Calculated properties

r²SCAN gives Lu₂CuAl₃ [No. 8] a mean distance d_avg of the 16 nearest atoms from the Lu site of 3.238 Å.